{"compound": "CuNpSbO", "space_group": "P4/nmm", "method": "r²SCAN+SOC", "density of states N(E) averaged over approximately EF ± 0.2 eV [states/eV per atom]": 0.796, "maximum local spin moment [Bohr magnetons]": 3.304, "maximum absolute local orbital moment [Bohr magnetons]": 1.543}
{"compound": "Kr", "space_group": "P63/mmc", "method": "HSEsol", "calculated lowest direct bandgap [eV]": 8.623, "hole effective mass (harmonic mean over directions) [m_e]": 3.008, "experimental value": "Kr (solid, Fm-3m): band gap = 11.61 eV"}
{"compound": "VKCs2Br6", "space_group": "Fm-3m", "system": "spins ferromagnetic", "method": "DFT (PBEsol)", "spin polarization around the Fermi energy [%]": 100, "maximum local spin moment [Bohr magnetons]": 1.865}
{"compound": "Na2SiSe3", "space_group": "P21/c", "method": "DFT (r2SCAN)", "calculated lowest direct bandgap [eV]": 2.376}
{"compound": "Mo3V2", "space_group": "P4/mmm", "method": "SevenNet-l3i5 (machine-learned potential)", "minimum optical phonon frequency ω_min at the Γ point (imaginary modes negative) [cm^-1]": 46.91}
{"compound": "Sn3Si2GeN8", "space_group": "Cm", "method": "DFT (PBEsol)", "remark": "doubtful", "εs": 20.5}
{"compound": "TaCrSr2O6", "space_group": "Fm-3m", "system": "spins alternating (001) planes", "method": "DFT (PBEsol)", "maximum local spin moment [Bohr magnetons]": 2.558, "energy difference ΔE relative to the ferromagnetically initialised solution [meV per Cr atom]": -76.25}
{"compound": "NaBaTiBiO6", "space_group": "F-43m", "system": "on the lattice of NaSrTiBiO6", "method": "mBJ", "calculated Eg [eV]": 1.72}
{"compound": "Tm2O2Te", "space_group": "P-3m1", "method": "PBEsol+U", "remark": "doubtful: the run may have ended in a false, metastable or unconverged electronic or spin state", "density of states N(E) averaged over approximately EF ± 0.2 eV [states/eV per atom]": 0.965, "spin polarization around the Fermi energy [%]": -87.95, "maximum local spin moment [Bohr magnetons]": 1.785}
{"compound": "ordered Pt5Al0.5Ga0.5As", "space_group": "I4/mmm", "method": "optB86b-vdW", "remark": "doubtful: it includes the strain energy of another functional's geometry", "formation energy per atom [eV atom⁻¹]": -0.40}
{"compound": "TiRhCoTl", "space_group": "I-4m2", "method": "PET-OMat-S (machine-learned potential)", "formation energy per atom [eV atom⁻¹]": -0.15}
{"compound": "Bi3InS6", "space_group": "R3m", "system": "at 0.5 GPa", "method": "r²SCAN+D3(BJ)", "calculated Eg [eV]": 1.13}